Simulation summary

Li2Ba2BiSb (space group Imma)
functional: evGW@r2SCAN
computed bandgap: 0.8 eV

IrNiGe₂Si₂ (space group #166)
functional: PBEsol
computed bandgap: 0.0 eV